rev-vdW-DF2 predicts that Mo(PF3) adsorbed on Si-terminated tetragonal MoSi2(112) has a shortest Mo–Si bond length between adsorbate and surface of 2.45 Å, a d_min(Mo_ads-Mo_surf) of 3.24 Å, an internal Mo-P bond length of the adsorbate of 2.37 Å and a longest F-P bond length in the adsorbate of 1.59 Å.